Computed values

According to RPBE, the (0001) surface of ZrNbRh6 (P63/mmc) has an adsorption energy of N by RPBE of -0.44 eV. According to RPBE, LaIrIn₄ (#63) has an adsorption energy of N by RPBE of 0.24 eV. According to RPBE, the (100) face of antiperovskite Ca₃TlN has an adsorption energy of N by RPBE of 0.30 eV. At the RPBE level, the (10-11) face of Hf₄N₃ (#160) shows an adsorption energy of N by RPBE of -2.99 eV. According to RPBE, the (001) surface of Mn4FeGa (C2/m) (remark: relaxed again to a c axis 8% shorter than its try's) has an adsorption energy of N by RPBE of -1.25 eV. According to RPBE, the (100) face of Ba₆IrO₂ (#15) has an adsorption energy of N by RPBE of 0.29 eV. At the RPBE level, the (20-1) face of Ba₂Cu₅Si₄ (#12) shows an adsorption energy of N by RPBE of -0.06 eV. At the RPBE level, Mg₁₇AgAl₁₁ (#8) shows an adsorption energy of N by RPBE of -0.60 eV. According to RPBE, the (010) face of Mn₄FeGe (#65) has an adsorption energy of N by RPBE of -1.38 eV. At the RPBE level, the (150) face of SrGaGe₂ (#63) shows an adsorption energy of N by RPBE of 0.20 eV. According to RPBE, the (20-21) face of HfNi₆Si₄ (#187) has an adsorption energy of N by RPBE of -0.51 eV. According to RPBE, the (001) face of Zr₄In₂N (#141) has an adsorption energy of N by RPBE of -1.34 eV. At the RPBE level, HoRhSb (#62) (remark: −1.47 eV on another face) shows an adsorption energy of N by RPBE of -0.01 eV. According to RPBE, the (010) face of Sc₃Se (#63) has an adsorption energy of N by RPBE of -3.41 eV. According to RPBE, SmMgPt (#189) (remark: −0.89 eV on another face) has an adsorption energy of N by RPBE of -1.44 eV. According to RPBE, the (001) face of ThZrBi (#139) has an adsorption energy of N by RPBE of -1.60 eV. According to RPBE, the (110) face of L21 Co₂ZnGe has an adsorption energy of N by RPBE of 0.13 eV. At the RPBE level, the (100) surface of MnCo5Al6 (Cmmm) shows an adsorption energy of N by RPBE of -0.41 eV. At the RPBE level, C15 YIr₂ (remark: −0.66 eV and −0.60 eV on other faces) shows an adsorption energy of N by RPBE of -0.99 eV. At the RPBE level, the (0001) surface of eta-TiNi3 (P63/mmc) shows an adsorption energy of N by RPBE of -0.14 eV. At the RPBE level, the (130) surface of Ti4ZnN2 (Cmcm) shows an adsorption energy of N by RPBE of -2.33 eV. At the RPBE level, the (001) surface of YCoAsO (P4/nmm) (slab: large) shows an adsorption energy of N by RPBE of 0.18 eV, an adsorption energy of O by RPBE of -2.05 eV and an adsorption energy of N less that of O by RPBE of 2.226 eV. At the RPBE level, the (110) surface of half-Heusler LiMgSb (F-43m) shows an adsorption energy of N by RPBE of 1.11 eV. At the RPBE level, the (130) face of Hf₄BN₂ (#63) shows an adsorption energy of N by RPBE of -2.94 eV. According to RPBE, the (0001) surface of Ca2Mg2Zn15 (R-3m) (remark: relaxed again to a volume 9% larger than its try's) has an adsorption energy of N by RPBE of -0.13 eV. According to RPBE, the (100) face of Fe₁₃Ga₃ (#38) has an adsorption energy of N by RPBE of -0.40 eV. At the RPBE level, the (101) face of Ir₃Si (#140) shows an adsorption energy of N by RPBE of 0.03 eV. At the RPBE level, the (110) face of La₄Ge₇ (#20) shows an adsorption energy of N by RPBE of -0.57 eV. At the RPBE level, the (110) face of FeGa₄Al (#140) shows an adsorption energy of N by RPBE of -0.15 eV. At the RPBE level, Li2CaAg (Pnna) (remark: −0.94 eV on another face) shows an adsorption energy of N by RPBE of -0.27 eV. At the RPBE level, the (001) face of Ho₄Ni₃Zn (#25) shows an adsorption energy of N by RPBE of -1.20 eV. According to RPBE, the (001) face of Fe₅GaAl₄ (#123) has an adsorption energy of N by RPBE of -0.31 eV.